Calculated properties

Within GGA-PBEsol, Hg3Al2S6 (R3) is found to have a conduction-band effective mass of 0.18 m_e. Within AM05, HfGeSi2O8 (#44) (-1% biaxial strain in the (001) plane) is found to have a mh* (harmonic average over directions) of 1.511 m_e. Within GGA-PBEsol, Al3PAs2 (#156) is found to have a mh* (harmonic average over directions) of 0.268 m_e, a shear modulus (VRH average) of 41.41 GPa, a Hill-averaged Young's modulus of 105.3 GPa, an elastic stiffness constant C11 of 140.2 GPa and an elastic stiffness constant C12 of 49.54 GPa. Mg3SeTe2 (#44) (+0.75% biaxial strain in the (010) plane) was studied in CHGNet 0.3.0 (machine-learned potential), where its E(ε) − E(0) equals 0.377 meV/atom and its average in-plane normal stress (+ tensile, − compressive) equals 0.269 GPa. Within RPBE+D3, KNaH2 (P4/mmm) is found to have a cell volume per atom of 20.0 Å³ per atom. Ge7Si (P3m1) (-1.5% uniaxial strain along [11-20]) was studied in GGA-PBEsol, where its wavenumber of the lowest-lying optical phonon at the Brillouin zone centre (negative if imaginary) equals 47.73 cm^-1. cubic rubidium cadmium trifluoride was studied in GGA-PBEsol, where its ν_VRH equals 0.328, its longitudinal sound speed in the polycrystalline material equals 4.379 km/s, its speed of sound (shear waves, polycrystal) equals 2.214 km/s and its Debye temperature from elastic constants equals 286.5 K. As measured, RbCdF3 (Pm-3m) has a Poisson's ratio of 0.316 (perovskite (cubic), 298 K, Hill average from single-crystal constants, ultrasonic pulse), a longitudinal speed of sound of 4.387 km/s (perovskite (cubic), 298 K, Hill average from single-crystal constants, ultrasonic pulse), a transverse speed of sound of 2.274 km/s (cubic perovskite, 298 K, Hill average of single-crystal elastic constants, ultrasonic pulse) and a Debye temperature of 294.5 K (perovskite (cubic), 298 K, from elastic constants, from room-temperature elastic constants, Hill average). Within GFN1-xTB (tight binding), a sheet of W2Se3S is found to have a conduction-band effective mass of 0.46 m_e.